First-principles data

gaseous N2F4⁻, doublet, in loosely held pieces, anion of: tetrafluorohydrazine by ωB97X-D3(BJ) -> zero-point energy 0.393 eV, harmonic frequency of the softest vibrational mode 106 cm-1, highest harmonic frequency 1330 cm-1